Simulation summary

| Crystal | System | Theory | Remark | Result |
|---|---|---|---|---|
| gas-phase reaction SnPhCl3 → SnCl3 + Ph | - | CCSD(T)//PBE0-D3(BJ) | not checked against measurements | bond strength as the dissociation enthalpy at T = 298 K 326.4 kJ/mol |
| Mo(110) with 0.9 Cl/nm² on the terrace | etch step *MoCl2 + *Cl → MoCl3(g) (the Mo is an adatom, and takes Cl from the terrace), surface unit cell of 1.12 nm² | RPBE//r2SCAN+rVV10 | not checked against measurements; other bonds change too; the open-shell product is less sure | ΔE_rxn including desorption of the products 3.95 eV; ΔE_des of the gaseous product 3.59 eV; energy to desorb the gaseous product from its lowest-energy adsorbed form found 3.36 eV |